When NbSbS2 in P63/mmc is calculated with r2SCAN+rVV10, the volume is 20.7 Å³ per atom. When O8 P2 Sb1 Tl1 in P-3 is calculated with r2SCAN meta-GGA, the density is 4.89 g/cm³, the energy above competing phases is -24 meV/atom and the cohesive energy is 4.83 eV/atom. When Fe1 O4 Ru1 Sr2 in I4/mmm is calculated with r2SCAN meta-GGA, the largest atomic moment is 3.25 μB, the magnetisation is 0.00 T and the lead of parallel spins over the best other order is -9 meV per magnetic atom. We ran r2SCAN meta-GGA on Ag1 Cl4 Na3 in Pm-3m and found that its density is 3.04 g/cm³, its energy above competing phases is 0 meV/atom and its cohesive energy is 3.15 eV/atom. We ran r2SCAN meta-GGA on ScTi3N4 in I4/mmm and found that its net magnetic moment is 0.00 μB per atom. We ran r2SCAN+rVV10 on Li5Zn2Al5H4 in R-3m and found that its net magnetic moment is 0.00 μB per atom. When Al3 Ca1 Cu2 in P6/mmm is calculated with r2SCAN+rVV10, the density is 4.09 g/cm³, the cohesive energy is 3.97 eV/atom and the states at Fermi level is 0.25 per eV per atom. We ran r2SCAN+rVV10 on Ca1 I2 in Fd-3m and found that its net magnetic moment is 0.00 μB per atom.